At the r²SCAN + spin-orbit coupling level, monoclinic K₂Li₃GaO₄ (space group #14) shows a spin splitting of the valence band of 0.00 meV, a valence-band spin-splitting strength αv of 0.00 eV Å, a conduction band spin-splitting energy of 0.00 meV and a spin-splitting coefficient αCB of 0.00 eV Å.
According to r²SCAN shifted to the HSE06 gap, trigonal NaPbAlF₆ (space group #163) has a RI (long-wavelength limit) of 1.52, a high-frequency dielectric constant of 2.30, a 589 nm refractive index of 1.53, a birefringence Δn at long wavelengths of 0.001, an optical anisotropy Δn (589 nm) of 0.000 and an Abbe coefficient of 52.
According to r2SCAN meta-GGA, Li6US6 (space group R-3m) has a Vzz(Li) of 0.101 ×10²¹ V/m², an asymmetry parameter of the electric field gradient at Li of 0.11, an abs(CQ) for Li of 0.098 MHz, a Li NQR frequency ν_NQR (highest line) of 0.049 MHz, a Vzz(U) of 6.72 ×10²¹ V/m² and an asymmetry parameter of the electric field gradient at U of 0.00.
At the HSE06 hybrid DFT level, triclinic PuC₁₀O₂N₂H₁₀Cl₄ (space group #2) shows a calculated Eg of 3.1 eV.
At the r2SCAN meta-GGA level, orthorhombic SrCa₃Si₄ (space group #25) shows a 3p orbital population per Si atom (occupied states) of 3.6 and an occupied Si 3p band center relative to the Fermi level of -2.76 eV.
According to r²SCAN+rVV10, orthorhombic Na₈As₂Po (space group #71) has a Vzz(As) of -3.85 ×10²¹ V/m², an asymmetry parameter of the electric field gradient at As of 0.34, an abs(CQ) for As of 29.0 MHz, an As NQR frequency ν_NQR (highest line) of 14.8 MHz, a Vzz(Po) of 10.9 ×10²¹ V/m² and an asymmetry parameter of the electric field gradient at Po of 0.20.
According to r2SCAN meta-GGA, tetragonal La₂AgSn₈ (space group #123) has a DOS at the Fermi level (SOC included) of 0.50 per eV per atom.
At the HSE06 hybrid DFT level, orthorhombic RbFeZrS₃ (space group #63) shows a calculated spin-resolved band gap (one channel) of 1.78 eV.
According to r²SCAN+rVV10 shifted to the HSE06 gap, triclinic C₃₀H₃₆N₂O₂ (space group #2) has a photon energy at which the direct absorption coefficient reaches 1 μm⁻¹ of 3.44 eV, a calculated absorption onset relative to the band gap of 0.13 eV, a photon energy at which the direct absorption coefficient reaches 10 μm⁻¹ of 3.48 eV, an optical absorption coefficient for vertical transitions at a wavelength of 589 nm of 0.00 per μm and a maximum theoretical PV efficiency for a 0.5-micrometer-thick absorber (direct absorption only) of 1.4 %.
At the r2SCAN meta-GGA level, YHfIrO6 (space group P-31c) shows a closest Ir–O contact distance of 1.97 Å, a closest Hf–O contact distance of 2.08 Å and a closest Y–O contact distance of 2.29 Å.
According to r2SCAN meta-GGA, monoclinic RhCu₃Zn₆ (space group #11) has a cell volume per atom of 13 Å³/atom.
At the r²SCAN+rVV10 level, rhombohedral Ba₂GaAl (space group #160) (remark: metallic, and in good metals electrons carry most of the heat) shows a Pugh's ratio B/G of 2.06, a longitudinal wave velocity of 2.90 km s⁻¹, a transverse speed of sound of 1.58 km s⁻¹, an average elastic wave velocity vm of 1.76 km s⁻¹, a Debye temperature θD of 153 K and a lower limit of lattice thermal conductivity of 0.29 W/(m·K).
According to r²SCAN+rVV10, monoclinic RbInAs (space group #12) has an electron effective mass of 0.27 mₑ.
At the r2SCAN meta-GGA level, tetragonal BaMg₂Sn₂ (space group #129) shows a closest Mg–Sn contact distance of 2.83 Å, a first-neighbor distance r(Sn–Sn) of 2.89 Å, a closest Ba–Mg contact distance of 3.72 Å and a closest Ba–Sn contact distance of 3.74 Å.
According to r²SCAN+rVV10, orthorhombic Ag₂InSbS₄ (space group #31) has a VB1–VB2 splitting of 0.30 eV.
According to r2SCAN meta-GGA, Rh3Ir2Pt3 (space group Immm) has an average Bader charge of Rh of 0.18 e, an average Bader charge of Ir of 0.04 e and an average Bader charge of Pt of -0.20 e.